First-principles data

We ran HSE12 on the (010) surface of Ba2AlSiP [P21/m] (17.3 Å film) and found that its electron affinity χ is 2.5 eV.

We ran PBEsol+D3(BJ) on a (100) film of K2CdGeSe4 (about 8 Å thick (on the ordered crystal's own axes), with Te for the outermost Se) and found that its electron affinity χ is 3.6 eV.

We ran r²SCAN on a (112̄0)-oriented surface of CaZnPH [P6₃mc] (7.9 Å thick layer) and found that its electron affinity χ is 2.5 eV.

When a (112̄0)-oriented surface of Cd₂Zn₃S₂Se₃ [R3m] (8.0 Å thick layer) is calculated with GGA-PBEsol, the electron affinity χ is 4.1 eV.